[r²SCAN] monoclinic Ni5Pt2 (space group C2/m): atomic volume = 12.1 Å³/atom